DFT results

With r2SCAN+rVV10, we obtain for HgCl2 (R-3m) a DOS effective mass of electrons m_de of 0.365 m₀, a m*_e along the lightest axis of 0.374 m₀, a heaviest principal electron mass of 0.376 m₀, a CB to CB+1 separation ΔE at the CBM k-point of 3.80 eV, a valence-band DOS effective mass of 10.86 m₀ and a hole effective mass in the lightest direction of 1.27 m₀.